At the HSE06 level, AgCoCuNi in Pmm2 (+0.5% uniaxial strain along [001]) shows a total magnetic moment per atom of 0.68 μB per atom.
According to PBEsol, Zr4N5 in I4/m (+1.6% biaxial strain in the (001) plane, other dimensions held) has a D(E) averaged from about 0.2 eV below to about 0.2 eV above E$_F$ of 0.202 states/eV per atom, an E$_{strain}$ of 8.379 meV/atom and an average in-plane stress (tensile positive) of 6.449 GPa.
At the HSE06@PBE level, Ba$_2$Hf$_3$O$_9$Sr in P4/mmm (at 1.5 GPa) shows a calculated minimum vertical band gap of 5.661 eV.
At the MS0 level, Cl$_6$FeTl in R$\bar{3}$ shows a total magnetic moment per atom of 0.62 μB per atom.
At the PET-OMat-S (machine-learned potential) level, InAl3AsSb3 in P3m1 shows an incompressibility of 48 GPa.
According to PBEsol, As$_4$BIn$_4$Sb in R3m has a volume of 26.5 Å³ per atom.
According to vdW-DF2, RuSn$_8$ in P$\bar{6}$2m has a volume of 31.3 Å³ per atom.
According to vdW-DF2, WAlO4 in Pmmm has a D(E) averaged from about 0.4 eV below to about 0.4 eV above E$_F$ of 0.210 states/eV per atom.
According to PBEsol, CdCu$_2$Se$_4$ in I4$_1$/a has a volume of 20.4 Å³ per atom.
At the HSE06+D3 level, Br$_2$H$_2$Si in C2/c (at 2 GPa) shows a calculated minimum vertical band gap of 6.028 eV.
At the HSE06 level, AsCaF in Cmcm (remark: doubtful: the k-mesh, or the interpolation on it, may be too coarse) shows a D(E) averaged from about 0.2 eV below to about 0.2 eV above E$_F$ of 0.125 states/eV per atom.
At the r²SCAN level, CuZr in Pm$\bar{3}$m shows a volume of 17.2 Å³ per atom.